DFT results

- Ir(111), with a quarter layer of O in fcc hollows (2×2), Cl atom (in Cl3Si; bonded to Si; one of 2 alike) of reacted Si2Cl6 (split into Cl2Si (on Ir and O), Cl3OSi (with O from the slab, on Ir) and Cl (on Ir)), coverage 0.98 per nm²: r2SCAN+rVV10 (remark: other products may be lower) bond length Cl-Si 2.01 Å, height above the adsorbate-free surface's top heavy atom 4.3 Å